Simulation summary

- Si0.5Ge0.5(100) (2×1) with a single H on each atom of every dimer versus amorphous HfO2, 6.7 OH/nm², initial uptake of MoO2Cl2 with no inhibitor, precursor at 10 Pa: transition-state theory on HSE06-D3(BJ)//r2SCAN+rVV10 (no better than guessing on published processes) (remark: r2SCAN+rVV10 missed its lab check on sticking probabilities; first steps on ideal surfaces, not a film's selectivity; one patch of a glass that a learned potential made; the limits are for a further step that takes 1 s or no time; this approach missed its lab check on selectivity) log10[r_uptake(H-terminated SiGe)/r_uptake(HfO2)] at 250 °C (lower bound) -8.2, log10[r_uptake(H-terminated SiGe)/r_uptake(HfO2)] at 400 °C (lower bound) -7.3, log10[r_uptake(H-terminated SiGe)/r_uptake(HfO2)] at 550 °C (lower bound) -6.5, upper bound on log₁₀[r_uptake(H-terminated SiGe)/r_uptake(HfO2)] at T = 250 °C -5.4, upper bound on log₁₀[r_uptake(H-terminated SiGe)/r_uptake(HfO2)] at T = 400 °C -5.1, upper bound on log₁₀[r_uptake(H-terminated SiGe)/r_uptake(HfO2)] at T = 550 °C -4.9